First-principles data

Task: estimate the rev-vdW-DF2 result for the reaction CH2CH(CH)O* → CHCH(CH)O* + H* on Ir(211) (remark: not checked against measurements).
Answer: ΔE of reaction with adsorbates at infinite separation -0.41 eV

Task: estimate the rev-vdW-DF2//r2SCAN+rVV10 result for the reaction Si-H* + Hf(MeCp)2Me(OMe) → Si-Hf(MeCp)2(OMe)* + CH4 (Hf(MeCp)2Me(OMe) = methoxo(methyl)bis(methylcyclopentadienyl)hafnium) on Si(100)-(2×1) with two H per dimer, one on each dimer atom (1.18 nm² periodic slab model) (remark: not checked against measurements).
Answer: reaction energy from the separated reactants to the separated products -1.06 eV